ordered Si2Sn0.5Ge0.5C [#6], 2:2 superlattice
functional: DFT (PBE)
avg. distance from Ge to its 3 NNs: 2.112 Å
avg. distance from Sn to its 3 NNs: 2.220 Å